HSE06@PBE run on BiSbSeTe2 (space group R3m) (remark: doubtful: the gap is so narrow that the bands may be crossed or inverted) finished: computed smallest direct gap = 0.026 eV
r2SCAN meta-GGA run on Ga2S4Zn (space group I-42m), (101) face, 18.6 Å film finished: electron affinity = 4.23 eV